When PbZnI$_4$ in P3m1 (on the lattice of PbCdI4) is calculated with optB88-vdW+U, the hole eff. mass (directional harmonic avg.) is 0.779 m₀.
When Fe$_3$Co$_2$Ni$_7$ in P$\bar{4}$m2 (+2.4% biaxial strain in the (001) plane) is calculated with r²SCAN, the N(E) within ~0.4 eV of E$_F$ is 0.536 states/eV per atom, the spin polarization around the Fermi energy is -48.78 %, the maximum spin magnetic moment on a single atom is 3.081 Bohr magnetons, the strain energy E$_s$ is 7.506 meV atom⁻¹ and the average in-plane stress (σ$_{xx}$ + σ$_{yy}$)/2 (tensile > 0) is 4.476 GPa.
We ran PBEsol on GaAlAs$_2$ in Pmc2$_1$ and found that its theoretical band gap is 0.76 eV.
When MoCoNiSi$_6$ in I4mm is calculated with PBE, the enthalpy of formation is -0.29 eV/atom.